Calculated properties

Crystal  Symmetry  System  observed  Functional  Remark  Result
Ag2ZnSiS4  Pc  -  optical gap = 3.28 eV  DFT (LDA)  -  theoretical largest eigenvalue gap in the neighborhood of the Fermi level 1.435 eV; theoretical E_LUMO − E_HOMO 1.435 eV
AlInN2  Cm  neutral native In interstitial, 32-atom cell  Al0.5In0.5N (alloy, wurtzite, P63mc): optical gap = 2.56 eV (film, sputtered on sapphire, degenerate n-type 10^20-10^21 cm-3, Burstein-Moss shifted)  DFT-PBEsol  -  theoretical largest eigenvalue gap in the neighborhood of the Fermi level 0.770 eV; theoretical E_LUMO − E_HOMO 0.000 eV
HgSe2Zn  I-42d  (110) face, 6.3 Å film  -  MACE-MPA-0 (machine-learned potential)  -  surface formation energy 0.2 J m-2
Rh3Zn  I4/mmm  neutral Zn vacancy, 32-atom cell  -  HSE12s  -  density of electronic states g(E) within roughly 0.4 eV on either side of the Fermi level 0.618 states/eV per atom
Ga6AlP3As4  Cm  Cd substituting for Ga (site 3 of 6), 1 in 18  -  DFT-PBEsol  -  substitution energy E_sub 1.2 eV
Mg4O7Zn3  I4/mmm  -  -  DFT-r2SCAN  -  enthalpy of formation -2.4 eV/atom
Si2Zr  Cmcm  substitutional Sc on the Zr site, 10% Sc  -  DFT-HSE06  -  density of electronic states g(E) within roughly 0.4 eV on either side of the Fermi level 0.178 states/eV per atom
Pd3Pt4  Immm  (010) face, 9.8 Å film  -  r2SCAN+SOC  -  WF 5.4 eV
SrIn2Bi  Pmmn  -  -  PET-OMAD-S (machine-learned potential)  doubtful: it relaxed to a cell whose proportions differ from the given one's by over 8%  V/N 30 Å³ per atom
TiIrPdCu  F-43m  Co substituting for Ir, 1 in 8  -  DFT-PBEsol  -  density of electronic states g(E) within roughly 0.4 eV on either side of the Fermi level 0.410 states/eV per atom; spin polarization near the Fermi level 0.70 %; total magnetic moment per cell 0.171 Bohr magnetons; maximum local spin moment 0.287 Bohr magnetons
FePt3  I4/mmm  (100) face, 7.7 Å film  -  DFT (LDA)  -  density of electronic states g(E) within roughly 0.2 eV on either side of the Fermi level 1.178 states/eV per atom; spin polarization near the Fermi level -33.26 %; maximum local spin moment 3.253 Bohr magnetons
MgPt2Y  -  (110) thin film, about 7 Å thick, with Al for the outermost Mg  -  rev-vdW-DF2  doubtful  WF 4.0 eV